compound; case; method; newly formed Ir–Br bond distance in product 1 [angstrom]; Mayer bond order between the newly bonded Ir and Br atoms in the first product; Ir Hirshfeld charge (first product) [e]; r_H–C (new bond in product 2) [angstrom]; BO_Mayer(H–C) of the new bond in product 2
gas-phase protolysis Ir(MeCp)(chd) + HBr → Ir(chd)Br + MeCpH; MeCpH: 1-methylcyclopentadiene, chd: 1,3-cyclohexadiene; ωB97X-D3(BJ); 2.37; 0.96; 0.13; 1.11; 0.92